Calculated properties

Compound & Symmetry & System & Functional & Remark & Result \\
\hline
Cl-doped MgZnO2 (Pmc2₁), 3.12% Cl_O, 1.3×10²¹ cm⁻³ & - & ordered alloy, periodic array of neutral dopants, site beside 2 Mg and 2 Zn, at the undoped r2SCAN lattice, site symmetry m, no spin-orbit coupling & HSE06 on r²SCAN geometries & not checked against measurements; another form is close in energy, and other methods may prefer it & Fermi level above the conduction band edge 1.119 eV \\
wurtzite GaN & P6_3mc, #186 & Be–vacancy defect pair (Be(Ga)–Va(N)), charge +1, spin 1/2, about C3v symmetry, nucleus: Ga with 4 N at 1.94 to 1.95 Å, 3.22 Å from the atom with the most spin & DFT-HSE06 & this charge is never the stable one & quadrupole coupling eQVzz/h of ⁶⁹Ga -3.81 MHz; field-gradient asymmetry η 0.00; net spin on the atom (in its Voronoi cell) 0.004 electrons; net s spin on the atom (in its PAW sphere) 0.001 electrons; net p spin on the atom (in its PAW sphere) -0.001 electrons \\
3C-SiC & F-43m & Mg on Si's site, 3C polytype, charge -1, spin 1/2, about C3v symmetry, nucleus: Si with 4 C at 1.86 to 1.89 Å, 1.86 Å from the atom with the most spin, mean of 3 alike & r²SCAN on HSE06 geometries & the isotropic part lacks core polarization & isotropic ²⁹Si hyperfine coupling a 24.9 MHz; axial ²⁹Si hyperfine coupling b (A∥ = a + 2b) 0.66 MHz \\
substitutional Zn on the Ru site in amorphous Ru70Ta30 & - & averaged over sites & RPBE on r²SCAN geometries & not checked against measurements; a learned potential made the glass & substitution energy (against bulk Zn and bulk Ru) 0.18 eV \\
β-Si3N4(0001) with surface group densities of 6.0 nm⁻² for OH and 6.0 nm⁻² for NH & - & etch step (*N)2(*NH)Si(OH) + HF(g) + NH3(g) → (*N)2SiF(OH)···*NH2 + NH3(g) (HF adding across the Si-N back bond (to *NH), with NH3 as the proton's relay), 1.50 nm² surface cell & rev-vdW-DF2//r²SCAN+rVV10 & not checked against measurements; a proton is already shared or passed in the adsorbed state; the surface is metastable, as it has a lower form & co-adsorption energy of both molecules before reaction (negative if bound) -1.50 eV \\
a-InGaO (In:Ga = 2:1) & - & O atom (bonded to 3 In and 1 Ga; 2.57 Å from the defect) at an O vacancy holding one H (charge +1; as H on metal; the missing O was bonded to 2 In and 2 Ga; nearest metals Ga at 2.0 Å, In at 2.0 Å, In at 2.2 Å, Ga at 2.5 Å and Ga at 3.7 Å) & DFT-r2SCAN & not checked against measurements; a learned potential made the glass; without the cell's charged background, about 0.2 eV higher per unit of positive charge; with the core hole its sign may differ & initial-state O 1s binding-energy shift (relative to its element's mean in the defect-free film) 0.31 eV; initial-state O 1s binding-energy shift (relative to the same atom without the defect) 0.24 eV \\
amorphous Ga2O3 & - & Ga atom (bonded to 4 O at 1.82 to 1.88 Å), quenched, defect-free, sample ID 7 & DFT-r2SCAN & such values missed their lab check; a learned potential made the glass & quadrupole coupling C_Q of ⁷¹Ga 30.4 MHz; field-gradient asymmetry η 0.38 \\
a-InZnO (In:Zn = 1:5) & - & O atom (bonded to 4 Zn at 1.97 to 2.15 Å), quenched, defect-free, sample ID 3 & HSE06 on r²SCAN geometries & such values missed their lab check; a learned potential made the glass & quadrupole coupling C_Q of ¹⁷O -3.21 MHz \\